| crystal | system | theory | remark | minimum W–W bond length [Å] | maximum bond distance r_max(W–W) [Å] | W(surface)-N(adsorbate) bond distance [Å] | W(surface)-Sn(adsorbate) bond distance [Å] |
|---|---|---|---|---|---|---|---|
| bare W(110) | surface W atom (bonded to 10 W, and to N and Sn of the adsorbate; 0.2 Å above the adsorbate-free surface's top heavy atom; one of 2 alike) beside intact adsorbed Sn(NMe2)4, coverage 0.88 per nm² | r²SCAN+rVV10 | at best metastable, as a reacted form is lower | 2.73 | 3.33 | 2.23 | 2.94 |